crystal; system; theory; remark; minimum adsorbate–surface I–Ru distance [Å]; d(I–Si) in the adsorbate [Å]; d(Si–H) in the adsorbate [Å]
SiH2I2 adsorbed on Ru/Si-terminated CsCl-type RuSi(110) precovered with 16.5 Ru per nm²; slab area 0.97 × 10⁻¹⁴ cm² per cell; rev-vdW-DF2; "the program warned about an electronic state; an adsorbed state may be short-lived; it may split as it lands"; 2.67; 2.51; 1.49